{"compound": "cubic RhPTe", "space_group": "P2₁3", "system": "temperature: 600, doping: 21", "method": "r²SCAN's bands with HSE06's correction to the gap (with spin-orbit coupling)", "calculated CBM − VBM energy difference with spin-orbit interaction (negative for overlap) [eV]": 1.17}
{"compound": "CuAgAsP3", "space_group": "P21", "system": "temperature: 600, doping: 19", "method": "r²SCAN's bands with HSE06's correction to the gap (with spin-orbit coupling)", "calculated CBM − VBM energy difference with spin-orbit interaction (negative for overlap) [eV]": 1.28}
{"compound": "c-Zr₃N₄", "system": "temperature: 300, doping: 20", "method": "r²SCAN's bands with HSE06's correction to the gap (with spin-orbit coupling)", "calculated CBM − VBM energy difference with spin-orbit interaction (negative for overlap) [eV]": 1.53}
{"compound": "monoclinic CsCuPSe₃", "space_group": "P2₁/c", "system": "temperature: 300, doping: 20", "method": "r²SCAN's bands with HSE06's correction to the gap (with spin-orbit coupling)", "calculated CBM − VBM energy difference with spin-orbit interaction (negative for overlap) [eV]": 2.42}
{"compound": "Ba3Al2Sb4", "space_group": "Pnma", "system": "temperature: 900, doping: 19", "method": "r²SCAN's bands with HSE06's correction to the gap (with spin-orbit coupling)", "calculated CBM − VBM energy difference with spin-orbit interaction (negative for overlap) [eV]": 0.92}
{"compound": "cubic Fe₂TiSi", "space_group": "Fm-3m", "system": "temperature: 600, doping: 21", "method": "r²SCAN's bands with HSE06's correction to the gap (with spin-orbit coupling)", "calculated CBM − VBM energy difference with spin-orbit interaction (negative for overlap) [eV]": 1.91}